DFT results

[rVV10] Ge3Sc6Sb6As2Te19 (space group No. 8), two solute atoms near each other: minimum distance between the two arsenic atoms = 3.966 angstrom